First-principles data

Compound & Symmetry & Case & experiment & Method & Remark & Result \\
\hline
M'-yttrium orthotantalate & P2/c & - & - & DFT (PBE) & - & reciprocal of the direction-averaged inverse hole effective mass 2.101 m0 \\
Nowotny–Juza lithium zinc phosphide & - & - & - & DFT (PBEsol) & - & reciprocal of the direction-averaged inverse hole effective mass 0.220 m0 \\
ordered Ge0.3Si0.7 & R3m & - & - & GFN1-xTB (tight binding) & - & reciprocal of the direction-averaged inverse hole effective mass 0.207 m0; isotropic shear modulus μ (Hill approximation) 43.04 GPa; Hill Young's modulus EH 109.7 GPa; elastic stiffness coefficient c11 145.5 GPa; elastic stiffness coefficient c12 53.34 GPa \\
ordered GeZr0.5Hf0.5O3 & Amm2 & on the lattice of Ge2ZrTiO6 & - & DFT (r2SCAN) & - & reciprocal of the direction-averaged inverse hole effective mass 0.760 m0 \\
ordered Ge0.25Si0.75O2 & P2/m & +1% biaxial strain in the (001) plane & - & DFT (PBE) & - & reciprocal of the direction-averaged inverse hole effective mass 1.299 m0; E(ε) − E(0) 2.464 meV per atom; average in-plane stress (σxx + σyy)/2 (tensile > 0) 4.998 GPa \\
WHfO5 & I4mm & - & - & PW91 & doubtful & reciprocal of the direction-averaged inverse hole effective mass 1.607 m0 \\
ZnPb2Cl6 & I4/mmm & - & - & DFT (PBE) & - & reciprocal of the direction-averaged inverse hole effective mass 0.890 m0 \\
ZnMg6Se7 & R-3m & - & - & mBJ & - & reciprocal of the direction-averaged inverse hole effective mass 0.729 m0 \\
Hf3TiO8 & Cmmm & - & - & SCAN & doubtful & reciprocal of the direction-averaged inverse hole effective mass 0.691 m0 \\
ordered Cs2Zn0.5Hg0.5Cl4 & Pm & - & - & vdW-DF-cx & doubtful & reciprocal of the direction-averaged inverse hole effective mass 1.164 m0 \\
rhombohedral barium titanium oxide & R3m & -0.8% uniaxial strain along [0001] & - & GLLB-SC & doubtful & reciprocal of the direction-averaged inverse hole effective mass 1.580 m0 \\
TiSiO4 (titanium orthosilicate) & P6_3mc & - & - & AM05 & doubtful & reciprocal of the direction-averaged inverse hole effective mass 1.601 m0 \\
KCaCO3F & P-6m2 & +2% biaxial strain in the (0001) plane & - & DFT (PBE) & doubtful & reciprocal of the direction-averaged inverse hole effective mass 1.681 m0 \\
AlNa3CSe & Ima2 & +1% biaxial strain in the (001) plane & - & WC & doubtful & reciprocal of the direction-averaged inverse hole effective mass 1.645 m0 \\
ZnLaPO & P4/nmm & - & - & DFT (PBE) & - & reciprocal of the direction-averaged inverse hole effective mass 0.418 m0 \\
ZrTiO4 & Pc & +0.75% uniaxial strain along [100] & - & DFT (PBE) & doubtful & reciprocal of the direction-averaged inverse hole effective mass 2.776 m0 \\
LaScIn2O6 & P-3m1 & - & - & WC & doubtful & reciprocal of the direction-averaged inverse hole effective mass 2.774 m0 \\
TiBi2PbO6 & R3 & +1% biaxial strain in the (0001) plane & - & DFT (r2SCAN) & - & reciprocal of the direction-averaged inverse hole effective mass 0.860 m0; E(ε) − E(0) 1.962 meV per atom; average in-plane stress (σxx + σyy)/2 (tensile > 0) 2.214 GPa \\
Zr2S3Se & - & sheet & - & DFT (PBEsol) & doubtful & reciprocal of the direction-averaged inverse hole effective mass 0.429 m0 \\
Y6ScGaN8 & P2/m & +2.4% biaxial strain in the (001) plane & - & DFT (r2SCAN) & - & reciprocal of the direction-averaged inverse hole effective mass 0.417 m0 \\
ordered Cd0.5Zn0.5SiO3 & R3 & +2% uniaxial strain along [1-100] & - & DFT (PBEsol) & doubtful & reciprocal of the direction-averaged inverse hole effective mass 2.081 m0 \\
ordered Mg0.25Zn0.75O & P3m1 & -2.25% biaxial strain in the (10-10) plane & - & DFT (PBE) & - & reciprocal of the direction-averaged inverse hole effective mass 0.808 m0; E(ε) − E(0) 7.287 meV per atom; average in-plane stress (σxx + σyy)/2 (tensile > 0) -3.948 GPa \\
AlB7N8 & Cm & at 2 GPa & - & DFT-LDA & doubtful & reciprocal of the direction-averaged inverse hole effective mass 1.076 m0 \\
PbCsClBr2 & P4/mmm & -3% uniaxial strain along [100] & - & DFT (PBE) & - & reciprocal of the direction-averaged inverse hole effective mass 0.167 m0; E(ε) − E(0) 5.797 meV per atom; σ (uniaxial, tension positive) -1.551 GPa \\
ScCuCl4 & P2/m & - & - & DFT (r2SCAN) & doubtful & reciprocal of the direction-averaged inverse hole effective mass 2.366 m0 \\
cubic caesium antimonide & - & at 0.5 GPa & - & DFT (PBE) & - & reciprocal of the direction-averaged inverse hole effective mass 0.619 m0 \\
ScAgKCsCl6 & P4/nmm & - & - & DFT (PBE) & - & reciprocal of the direction-averaged inverse hole effective mass 0.845 m0 \\
rock-salt PbSe & Fm-3m & - & hole mass = 0.34 m_e (weighted average) & PW91 & - & reciprocal of the direction-averaged inverse hole effective mass 0.125 m0 \\
AlLa3O6 & Amm2 & - & - & PBEsol+U & doubtful & reciprocal of the direction-averaged inverse hole effective mass 5.162 m0 \\
AlGa5As6 & R3 & - & - & DFT (r2SCAN) & - & reciprocal of the direction-averaged inverse hole effective mass 0.171 m0 \\
Lu2ZrN2S2 & P-6m2 & on the lattice of Y2ZrN2S2 & - & DFT (PBE) & - & reciprocal of the direction-averaged inverse hole effective mass 0.259 m0 \\
ordered CsTa0.5Nb0.5O3 & Fm-3m & - & - & DFT (r2SCAN) & doubtful & reciprocal of the direction-averaged inverse hole effective mass 0.607 m0 \\